L10 FeNi (P4/mmm), (110) surface, 8.7 Å film | DFT (PBEsol) | vacuum work function: 4.71 eV
TaMo2 (P4/mmm, no. 123), (110) face, 9.0 Å film | r2SCAN meta-GGA | vacuum work function: 4.54 eV
La4AgAl (P4/mmm), (110) surface, 5.4 Å film | vdW-DF-cx | vacuum work function: 2.51 eV
Co3Ni (Pmmn), (100) surface, 7.9 Å film | mBEEF | vacuum work function: 4.75 eV
FeTa2S6 (C2/m, no. 12), atomically thin sheet, 1 layer | r2SCAN+rVV10 (remark: doubtful) | vacuum work function: 5.52 eV
Ca3Sn (P63/mmc), (0001) surface, 5.6 Å film | r2SCAN+D3(BJ) | vacuum work function: 3.12 eV
Fe3Al (triiron aluminide) (I4/mmm, no. 139), (100) face, 4.0 Å film | r2SCAN meta-GGA | vacuum work function: 4.75 eV
ZrPtPd2 (Cmcm), (001) surface, 6.9 Å film | HSE06 hybrid DFT (remark: doubtful) | vacuum work function: 4.86 eV
RuPdO4, slab model of the (010) surface, about 10 Å thick ({110} on the underlying tetragonal axes), with S for the outermost O | r2SCAN meta-GGA | vacuum work function: 5.96 eV
SrPdAl3 (I4mm, no. 107), (100) face, 10.8 Å film | DFT (PBEsol) | vacuum work function: 3.80 eV
Ti3In3Al2, slab model of the (10-10) surface, about 13 Å thick (on the ordered crystal's own axes), with Sn for the outermost Al | SOGGA | vacuum work function: 4.08 eV
Rh6CoPt2 (C2/m, no. 12), (100) face, 16.2 Å film | r2SCAN meta-GGA | vacuum work function: 4.67 eV
Hf2Pd2Au (Cmcm, no. 63), (110) face, 9.3 Å film | HSE03 | vacuum work function: 3.72 eV
CoPdNi2 (P4/mmm), (110) surface, 3.6 Å film | DFT (PBEsol) | vacuum work function: 5.03 eV
Mg3Zn2In, (110) film, about 9 Å thick (on the ordered crystal's own axes), with Ag for the outermost Mg | HSE06 hybrid DFT | vacuum work function: 4.01 eV
Zr2ZnAl (I4/mmm, no. 139), (100) face, 6.4 Å film | r2SCAN meta-GGA | vacuum work function: 3.70 eV